compound	symmetry	system	experiment	method	remark	result
tetragonal RhWV$_{2}$ (110) surface	P4/mmm, #123	d$_{slab}$ = 8.6 Å	-	r²SCAN	-	work function 4.7 eV
tetragonal AlAu (001) surface	P4/nmm, #129	d$_{slab}$ = 10.5 Å	bulk AlAu (phase not stated): band gap = 0 eV (metallic, no gap)	r2SCAN+D4	-	calculated band gap 0.0 eV
YScRuAg	P4mm	(110) surface, 9.3 Å film	-	PBEsol	-	surface energy 1.4 J/m2
orthorhombic Pt$_{2}$Mo (100) surface	Immm, #71	d$_{slab}$ = 6.9 Å	-	HSE06	doubtful: it includes the strain energy of another functional's geometry	surface energy 2.7 J/m2
tetragonal GaZr$_{4}$C	P4/mcc, #124	-	-	OFR2	-	density of states within about 0.4 eV of the Fermi level 0.897 states/eV per atom
Nb6Mo5Pt	C2/m	neutral Nb-on-Mo antisite (site 3 of 3), 24-atom cell, from the pure elements	-	r2SCAN+SOC	doubtful: it includes the strain energy of another functional's geometry	formation energy 0.1 eV
tetragonal PdTiZr	P4/nmm, #129	-	-	EAM (force field)	doubtful: it relaxed to a cell whose proportions differ from the given one's by over 8%; without LO-TO splitting	highest zone-center phonon frequency 237 cm-1
ReGe5N6O3	P1	middle pair	-	HSE06	-	calculated widest gap near the Fermi level 2.023 eV; calculated gap between filled and empty levels 1.748 eV; net spin moment of the cell 2 μB; largest spin moment on one atom 0.461 μB; interaction energy of the pair (negative for attraction) -0.241 eV
Ru5Pt7	Cm	-	-	r2SCAN+SOC	-	density of states within about 0.4 eV of the Fermi level 0.992 states/eV per atom
cubic Al$_{4}$CdMnO$_{8}$	F-43m, #216	-	-	LDA	-	formation energy -2.8 eV/atom
Pd4Cu3Sn2	C2/m	neutral Pd vacancy (next to 4 Cu, 4 Pd and 4 Sn), 36-atom cell	-	HSE06	-	density of states within about 0.4 eV of the Fermi level 0.274 states/eV per atom
rhombohedral Ga$_{2}$InRhSc$_{4}$ (11-20) surface	R-3m, #166	d$_{slab}$ = 9.5 Å	-	MACE-MPA-0 (machine-learned potential)	-	surface energy 1.0 J/m2
rhombohedral AlZnPS (11-20) surface	R3m, #160	d$_{slab}$ = 13.4 Å	-	HISS	-	calculated band gap 2.9 eV
Mg4Bi3	I-43d	neutral Bi vacancy, 28-atom cell, Bi-rich	-	r²SCAN	-	formation energy 0.1 eV
monoclinic CdKFBr$_{2}$	P2$_{1}$/m, #11	-	-	HSEsol	-	calculated band gap 4.3 eV
tetragonal ZnCu$_{2}$Sr$_{2}$O$_{2}$S$_{2}$ (100) surface	I4/mmm, #139	d$_{slab}$ = 7.9 Å	-	vdW-DF-cx	-	electron affinity 2.9 eV